DFT results

[DFT-r2SCAN] RuCrSr2O6 (R-3, No. 148): net magnetization = 0.0 μ_B/atom
[DFT-r2SCAN] PbMn2As2 (I4/mmm, No. 139): maximum local magnetic moment = 3.86 μB, net magnetization = 0.00 T, modulus of the electron spin polarization P(EF) = 0.0 %, magnetic energy difference ΔE = E_other − EFM (lowest-energy other order) = -295 meV per magnetic atom
[DFT-r2SCAN] CuLiO (I4/mmm, No. 139): high-frequency dielectric constant ε∞ (r2SCAN) = 5.36
[DFT-r2SCAN] wurtzite-derived MoZn3N4: heat of formation = -0.4 eV atom⁻¹
[DFT-r2SCAN] Sc4CF6 (P42/nmc, No. 137): mean atomic volume = 13 Å^3/atom
[r2SCAN+U] PdFe2Li3F12 (I41md, No. 109): maximum local magnetic moment = 4.03 μB, net magnetization = 0.00 T, magnetic energy difference ΔE = E_other − EFM (lowest-energy other order) = -14 meV per magnetic atom
[HSEsol] Rb2CuInBr6 (P21): mean atomic volume = 32 Å^3/atom
[DFT-r2SCAN] GaRu4Ta2Tm (P4/mmm, No. 123): crystal density = 13.29 g/cc, formation energy with respect to competing phases = 82 meV per atom, DOS at the Fermi level = 0.103 per eV per atom